According to r²SCAN, IGZO (space group R3m, no. 160) (+2% biaxial strain in the (0001) plane) has a calculated band gap of 1.7 eV. Experiment gives unstrained InGaZnO4 (phase not stated) a band gap of 3.4 eV.

According to HSE, Al3As4Ga3P2 (space group P3m1, no. 156) has a mean electron mass of 0.18 m_e.

According to mBEEF, MgPt2Ni (space group Cmmm) has a net moment of 0.3 μB/atom.

According to optB88-vdW, hafnium tungstate (space group P-3m1, no. 164) has a volume of 16 Å³/atom.

According to HSE, VMoN (space group P4/nmm) (on the lattice of NbMoN) (remark: without LO-TO splitting) has a top optical phonon of 583 cm-1.

According to LDA, MoPtRuTa (space group Pmmm, no. 47) has a density of states within about 0.2 eV of the Fermi level of 0.744 states/eV per atom and a mean Fermi velocity of 5.631 10⁵ m/s.

At the HSE level, Co2MnPb3 (space group Cmmm, no. 65) (remark: without LO-TO splitting) shows a top optical phonon of 217 cm-1.

According to r²SCAN, BaAuSi2Ge (space group I4mm) has a volume of 22 Å³/atom.

At the SG4 level, BiO12Y6 (space group R-3, no. 148) shows a volume of 14 Å³/atom.

At the GGA-PBEsol level, Cd4ZnSe2Te3 (space group R3m) shows a shear modulus (Hill average) of 14.91 GPa, a Young's modulus (Hill average) of 40.32 GPa, an elastic constant C11 of 66.57 GPa, an elastic constant C12 of 34.40 GPa, an elastic constant C13 of 32.14 GPa and an elastic constant C33 of 78.37 GPa.

According to PBEsol+D3, As2Ga3InSb2 (space group Amm2, no. 38) (at 6 GPa) has a volume of 25 Å³/atom.

According to GGA-PBEsol, IrO4Ta (space group I4_1md, no. 109) has a volume of 11 Å³/atom.

At the PET-OMAD-S+D3(BJ) (machine-learned potential) level, InSb3STe5 (space group Cm) shows a volume of 28 Å³/atom.

According to TM, AlB6Hf2 (space group P6/mmm, no. 191) has a volume of 9 Å³/atom.

According to r²SCAN, L12 Rh3Ta (space group Pm-3m, no. 221) (+4.5% shear strain between [110] and [001]) (remark: without LO-TO splitting) has a top optical phonon of 252 cm-1.

At the SOGGA level, Co6MoNb (space group P4/mmm, no. 123) shows a net moment of 0.4 μB/atom.